Simulation summary

Formula & System & Functional & Remark & Result \\
\hline
Ge(100)-(2×1), with one H on each dimer atom & band of the antisymmetric deformation of CH3 bonded to N (the lower in wavenumber of 2 such; 3 modes per cell) at the reacting site after the step Ge-H* + Hf(NEtMe)4 → Ge-Hf(NEtMe)3* + HNEtMe, 1.3 nm² cell & r²SCAN+rVV10 & the product may have lower forms & lower end of the band's harmonic frequency range 1409 1/cm; max. harmonic freq. in the band 1445 1/cm \\
H-terminated Si(100)-(2×1) (one H per dimer atom) & band of the bend of SiH bonded to three Si (2 modes per cell) at the reacting site before the step Si-H* + Si(nPr)(OMe)3 → Si-Si(nPr)(OMe)2* + MeOH, 1.2 nm² supercell & r²SCAN+rVV10 & - & lower end of the band's harmonic frequency range 613 1/cm; max. harmonic freq. in the band 621 1/cm \\
hydroxylated (101) face of α-cristobalite SiO$_{2}$ with 4.9 OH nm⁻² present as single silanols & band of the O-C stretch of CH3 bonded to O (mixed with the skeletal bend at Si bonded to C and three O; 2 modes per cell) at the reacting site after the step O-H* + Si(nPr)(OMe)3 → O-Si(nPr)(OMe)2* + MeOH, 1.6 nm² supercell & r²SCAN+rVV10 & such values missed their lab check in r2SCAN+rVV10; the product may have lower forms & lower end of the band's harmonic frequency range 1086 1/cm; max. harmonic freq. in the band 1097 1/cm \\
β-Si$_{3}$N$_{4}$(0001) functionalized with NH$_{2}$ at 6.0/nm² and NH at 6.0/nm² & band of the Si-N stretch of NH2 bonded to Hf and Si (mixed with the motion of the slab's own bonds; 4 modes per cell) at the reacting site before the step N-HfCl3* + NH3 → N-HfCl2(NH2)* + HCl (earlier: HfCl4 binds at N-H and loses Cl as HCl), 1.5 nm² supercell & r²SCAN+rVV10 & such values missed their lab check in r2SCAN+rVV10 & lower end of the band's harmonic frequency range 770 1/cm; max. harmonic freq. in the band 841 1/cm; harmonic frequency (E ⊥ surface) 830 1/cm; harmonic vibrational frequency (E ∥ surface) 790 1/cm \\
hydroxylated alpha-Al$_{2}$O$_{3}$ (0001) carrying 15.3 × 10¹⁴ bridging OH/cm² & band of the bend of OH bonded to two Al (mixed with the bend of CH bonded to two C and Hf; the 2nd highest in wavenumber of 4 such; 2 modes per cell) at the reacting site after the step O-H* + Hf(MeCp)2Me(OMe) → O-Hf(MeCp)2(OMe)* + CH4, 1.4 nm² supercell & r²SCAN+rVV10 & such values missed their lab check in r2SCAN+rVV10; the product may have lower forms & lower end of the band's harmonic frequency range 892 1/cm; max. harmonic freq. in the band 899 1/cm \\